compound & system & functional & remark & mean electronic dielectric constant \\
\hline
Hf$_{0.5}$Zr$_{0.5}$O$_2$ (polar orthorhombic, No. 29) doped with Ge and Ce on 3.12% and 3.12% of the cation sites respectively & stress-free, one quasi-random Hf15Zr15GeCeO64 cell & DFT (PBEsol) & not checked against measurements & 5.40 \\
polar orthorhombic HfO$_2$ (No. 29) with La on 12.5% of cation sites, filling adjacent cation planes perpendicular to the b axis one after another, and compensating vacancies on 3.12% of O sites & stress-free, Hf28La4O62 cell & DFT (PBEsol) & not checked against measurements & 5.06 \\
monoclinic P21/c HfO$_2$ co-doped with Ba (3.12%) and Mo (3.12%) on the cation sublattice & stress-free, one quasi-random Hf30BaMoO64 cell & DFT (PBEsol) & not checked against measurements & 5.16 \\